Calculated properties

r2SCAN gives the rhombohedral CoPtGe₄ (11-20) surface [No. 166] (4.1 Å thick film) a work function of 4.6 eV. r2SCAN gives the tetragonal PtCu₂ (101) surface [No. 141] (10.9 Å thick film) a work function of 5.0 eV. PBEsol predicts that the orthorhombic Sc₂PdCuAl₄ (010) surface [No. 38] (10.3 Å thick film) has a work function of 4.3 eV. r2SCAN+SOC gives the tetragonal VGa₃ (100) surface [No. 139] (3.7 Å thick film) a work function of 4.6 eV. r2SCAN+D3(BJ) gives the monoclinic Cs₂AuCdO (010) surface [No. 11] (7.3 Å thick film) a work function of 2.4 eV. GAM gives the tetragonal Sc₄AsSe₄ (110) surface [No. 87] (18.0 Å thick film) a work function of 3.8 eV. HSE06 gives the orthorhombic ZrNb₂VN₄ (100) surface [No. 44] (4.5 Å thick film) a work function of 3.8 eV. PBEsol gives the (0001) surface of Pd2SnSe3 [P-3m1] (15.0 Å film) a work function of 4.6 eV. PBEsol predicts that the (100) surface of HfTiN2 [C2/m] (4.6 Å film) has a work function of 3.9 eV. HSE06 gives the (001) surface of Ni2Al5 [C2/c] (9.9 Å film) a work function of 4.5 eV. HSE06 gives the monoclinic Rh₃Ni₂CuAl₆ (001) surface [No. 12] (18.7 Å thick film) a work function of 4.9 eV. LDA predicts that the trigonal Sc₂AuGa₃ (11-20) surface [No. 156] (10.8 Å thick film) has a work function of 4.5 eV. HSE06 predicts that the tetragonal PtCu (001) surface [No. 141] (15.2 Å thick film) has a work function of 5.4 eV. r2SCAN predicts that a (11-20) film of ScAuIn (about 9 Å thick) has a work function of 4.4 eV. HSE06 predicts that the tetragonal Ti₄CO (110) surface [No. 109] (9.9 Å thick film) has a work function of 3.3 eV. HSE06 predicts that the tetragonal PtIn₅ (100) surface [No. 140] (3.5 Å thick film) has a work function of 4.0 eV. SOGGA gives the (100) surface of LaFe2PN [Cmcm] (7.5 Å film) a work function of 3.6 eV. LDA gives the tetragonal Ti₅Te₄ (101) surface [No. 87] (13.8 Å thick film) a work function of 3.8 eV. HSE12s predicts that the tetragonal Mg₄MnPd₅ (110) surface [No. 123] (4.3 Å thick film) (remark: not the ground state; doubtful) has a work function of 3.9 eV. LDA predicts that a (0001) thin film of NbCo₃ (approximately 14 Å thick, with Ir on the outermost Co sites) has a work function of 5.2 eV. PBEsol predicts that a (110) thin film of MoMnAs (thickness ≈ 8 Å, indices referred to the ordered cell, Fe substituted for the outermost Mn) has a work function of 4.6 eV. rVV10 gives a 2D form of monoclinic Hf₂TaS₃Te₃ [No. 8] (1-layer-thick film) (remark: doubtful) a work function of 4.7 eV. HSE06 gives the tetragonal V₂Mo (110) surface [No. 139] (6.4 Å thick film) a work function of 4.9 eV. PBEsol predicts that the monoclinic RhIr₂Te₆ (100) surface [No. 12] (10.0 Å thick film) has a work function of 4.7 eV.